We ran B2GP-PLYP-D3(BJ)//ωB97X-D3(BJ) on the gas-phase dissociation SiH2(OMe2) → SiH(OMe2) + H (remark: not checked against measurements) and found that its bond dissociation energy at 0 K is 3.23 eV. We ran CCSD(T)//ωB97X-D3(BJ) on the gas-phase dissociation SiMe2(SiMe3) → SiMe(SiMe3) + CH3 (remark: not checked against measurements) and found that its bond dissociation energy at 0 K is 2.88 eV.